Calculated properties

We ran r²SCAN on RbLaMo2O8 [P4/nnc] (at 300 K) and found that its grain-interior phonon thermal conductivity parallel to a at 100 nm grain size is 1.5 W/m·K, its κ_L along b in a single 100 nm grain is 1.5 W/m·K and its lattice contribution to the thermal conductivity along c within one grain of size 100 nm is 1.8 W/m·K.
We ran r²SCAN on rhombohedral NaDyS₂ [R3̄m, rhombohedral] (300 K) and found that its grain-interior phonon thermal conductivity parallel to a at 100 nm grain size is 4.0 W/m·K, its κ_L along b in a single 100 nm grain is 4.0 W/m·K and its lattice contribution to the thermal conductivity along c within one grain of size 100 nm is 1.1 W/m·K.